First-principles data

Within r²SCAN+rVV10, Ta2O5(100) on a Sr4P2O(101) substrate is found to have a work of separation of 1.52 J/m², a shortest distance across of 1.93 Å and an interface dipole of 2.22 eV.
Within r²SCAN+rVV10, AgYTe2(100) on a Ba2CaWO6(112) substrate is found to have a work of separation of 1.13 J/m², a shortest distance across of 2.15 Å and an interface dipole of 2.70 eV.
Within r²SCAN+rVV10, Pt(100) on a Ti2InN(10-10) substrate, fit 3 is found to have a work of separation of 3.26 J/m², a shortest distance across of 2.48 Å and a contact potential of 1.88 eV.
Within r²SCAN+rVV10, TaIr3(111) on an AlN(11-20) substrate (remark: this method failed a lab check: work of separation) is found to have a work of separation of 2.94 J/m².
Within r²SCAN+rVV10, YPt3(111) on a Ru(0001) substrate, fit 2 is found to have a work of separation of 4.00 J/m², a shortest distance across of 2.58 Å and a contact potential of -0.873 eV.
Within r²SCAN+rVV10, MgSiN2(100) on a ScAlN2(010) [wurtzite (10-10)] substrate is found to have a work of separation of 3.82 J/m², a shortest distance across of 1.82 Å and an interface dipole of 1.92 eV.
SiO2(101) (P4_12_12) on a Ba5Nb4O15(0001) substrate was studied in r²SCAN+rVV10, where its work of separation equals 0.390 J/m², its shortest distance across equals 2.51 Å and its interface dipole equals 2.00 eV.
NbGa3(001) on a SrTiO3(100) substrate was studied in r²SCAN+rVV10 (remark: this method failed a lab check: work of separation), where its work of separation equals 2.17 J/m².
rhombohedral Al2O3(01-12) on a SrCN2(11-20) substrate, fit 2 was studied in r²SCAN+rVV10, where its work of separation equals 1.12 J/m², its shortest distance across equals 1.96 Å and its interface dipole equals 2.12 eV.
Within r²SCAN+rVV10, Nb(110) on a LiF(100) substrate (remark: this method failed a lab check: work of separation) is found to have a work of separation of 0.494 J/m².
Ag(111) on a TeO3(0001) substrate was studied in r²SCAN+rVV10 (remark: this method failed a lab check: work of separation), where its work of separation equals 2.31 J/m².
Within r²SCAN+rVV10, RuO2(110) on a SrO(100) substrate (remark: this method failed a lab check: work of separation) is found to have a work of separation of 0.907 J/m².